Compound  Space group  System  Method  Remark  Electron affinity (EA) [eV]
HfSnTeSSe2  -  sheet  LAK  doubtful  5.52
GeTe4Zr(110) slab  Cmc21, orthorhombic  11.5-Å-thick slab  HSE06@PBE  -  4.08
Al2PAs  R3m  (11-20) surface, 3.9 Å film  HSEsol  -  3.53
ClFLi2(110) slab  P4/mmm, tetragonal  21.2-Å-thick slab  DFT-LDA  -  1.34
ordered Mg0.5Zn0.5O(101) slab  I41/amd, tetragonal  7.7-Å-thick slab  GGA-PBE  -  4.05
Lu2O3  -  (0001) film, about 12 Å thick, with S for the outermost O  GGA-PBE  -  4.90
C2GeSi2Sn(11-20) slab  P3m1, trigonal  7.1-Å-thick slab  r2SCAN+D3(BJ)-ATM  -  4.23
BaBiLi(10-10) slab  P-62m, hexagonal  7.3-Å-thick slab  revTPSS  -  2.23